First-principles data

Crystal & Symmetry & Case & Method & Remark & Result \\
\hline
Cu3PSe2S2 & Pmn21 & - & TASK & - & theoretical offset of the lowest direct gap above the band gap from the TASK meta-GGA 0.02 eV \\
Ti$_{2}$OSe$_{2}$ & P6$_{3}$/m, hexagonal & - & HSE06+D3 & - & theoretical band gap 0.47 eV \\
RbLi(NO3)2 & P-4m2 & - & r²SCAN & - & formation energy per atom -0.97 eV/atom \\
MnZr$_{2}$Se$_{4}$ & C2/m, monoclinic & - & r²SCAN & - & net magnetization 0.00 μB per atom \\
P$_{2}$SeS$_{4}$ & I$\bar{4}$, tetragonal & - & r²SCAN & - & incompressibility 14 GPa \\
Ca$_{2}$NiCoN$_{2}$ & P4$_{2}$/mnm, tetragonal & j: 0.6, double counting: fixed, bands: r2scan, kelvin: 600 & r²SCAN+DMFT at 600 K with J = 0.6 eV and a fixed double counting, paramagnetic & - & charge gap of the paramagnetic DMFT solution 0.0 eV; max. long-lived local moment m$_{z}$ (DMFT, PM phase) 0.70 μB \\
HgSiS$_{2}$F$_{6}$ & P$\bar{1}$, triclinic & (101) face & r²SCAN & perhaps lowered by a distortion & γ$_{surf}$ 0.23 J/m2 \\
Co$_{3}$Pt & P4/mmm, tetragonal & - & r²SCAN & - & rigidity modulus 100 GPa; E-modulus 260 GPa \\
PtGaTaTe$_{5}$ & C2/m, monoclinic & - & r²SCAN+rVV10 & - & mass density 8.16 g/cc; energy relative to the most stable decomposition products 50 meV/atom; cohesive energy 4.13 eV/atom; density of states at the Fermi energy 0.23 per eV per atom \\
Cu$_{2}$Zr$_{2}$O$_{5}$ & P$\bar{1}$, triclinic & - & r²SCAN & - & theoretical band gap 0.47 eV \\
GeSb$_{2}$Se$_{5}$ & C2/m, monoclinic & - & r²SCAN+rVV10 & - & formation energy per atom -0.13 eV/atom \\
ZrSi$_{2}$N$_{4}$ & P6$_{1}$22, hexagonal & - & r²SCAN & - & formation energy per atom -1.27 eV/atom \\
Hf$_{2}$MoMn$_{3}$ & P6$_{3}$/mmc, hexagonal & - & r²SCAN & - & rigidity modulus 75 GPa; E-modulus 186 GPa \\
Cd$_{7}$Cr$_{22}$S$_{40}$ & C2, monoclinic & - & r²SCAN & - & rigidity modulus 35 GPa; E-modulus 92 GPa \\
Ag$_{2}$Zn$_{3}$SiAs$_{4}$ & Pmma, orthorhombic & - & r²SCAN+rVV10 & - & formation energy per atom -0.12 eV/atom \\
Mg2FeGaMo2O8 & Imm2 & - & r²SCAN+U & - & formation energy per atom -2.27 eV/atom \\
Ba$_{2}$CaY$_{2}$C$_{3}$ & C2/m, monoclinic & - & r²SCAN & - & net magnetization 0.00 μB per atom \\
BP & Pa$\bar{3}$, cubic & - & r²SCAN & - & net magnetization 0.00 μB per atom \\
Mn7Al19 & P-3m1 & (0001) surface & r²SCAN & - & γ$_{surf}$ 1.41 J/m2 \\
BiVSiO$_{6}$ & Pc, monoclinic & - & r²SCAN+rVV10 & - & atomic volume 13.4 Å3/atom \\
L12 Ni$_{3}$Ge & Pm$\bar{3}$m, cubic & - & r²SCAN & - & incompressibility 215 GPa \\
Cs$_{2}$NaLuAl$_{2}$V$_{8}$Si$_{14}$O$_{46}$ & P1, triclinic & - & r²SCAN+U+rVV10 & - & atomic volume 13.9 Å3/atom \\
monoclinic Cr$_{3}$S$_{4}$ & - & - & r²SCAN & - & rigidity modulus 44 GPa; E-modulus 111 GPa \\
Ni$_{2}$InAlO$_{5}$ & C2/m, monoclinic & - & r²SCAN+U & - & formation energy per atom -1.99 eV/atom \\